monoclinic Mg₂Ge₂NSb₃ (space group C2)
functional: PBEsol
average volume per atom: 24.3 A^3/atom